Calculated properties

Q: What does LAK on r²SCAN geometries give for a Zn atom (bonded to 5 O; to 4 O without the defect; 2.12 Å from the defect) at an O vacancy (charge +2; the missing O was bonded to 3 In and 1 Zn; nearest metals Zn at 2.1 Å, In at 2.5 Å, In at 2.8 Å, In at 2.9 Å and Zn at 3.2 Å) in amorphous phase of In-Ga-Zn-O with 5:1:3 cation stoichiometry (remark: such values missed their lab check; a learned potential made the glass; includes a lasting rearrangement of the glass; the sign means little, as η is near 1)?
A: The nuclear quadrupole coupling constant C_Q of ⁶⁷Zn is -15.2 MHz.

Q: What does HSE06 on r²SCAN geometries give for an In atom (neighbours O at 2.08, 2.14, 2.14, 2.18 and 2.24 Å; nearest metal Zn at 2.93 Å; 7.38 Å from the defect) at an O vacancy (charge +1; the missing O was bonded to 1 In and 3 Zn; nearest metals In at 2.2 Å, Zn at 2.4 Å, Zn at 2.5 Å, Zn at 2.6 Å and Zn at 3.3 Å) in amorphous In-Zn oxide (In:Zn = 1:2) (remark: not checked against measurements; a learned potential made the glass; the structure isn't a minimum in HSE06; it may ionize in a larger cell; this method's Ga and In couplings were 30 to 70% too small in two measured radicals; the isotropic part lacks core polarization; this form is never the stable one in HSE06)?
A: The ¹¹⁵In isotropic hyperfine coupling constant is 12.1 MHz, the principal hyperfine parameter Aii of ¹¹⁵In (smallest in magnitude) is 11.8 MHz, the principal hyperfine parameter Aii of ¹¹⁵In (second largest in magnitude) is 11.9 MHz and the principal ¹¹⁵In hyperfine coupling constant of greatest magnitude is 12.6 MHz.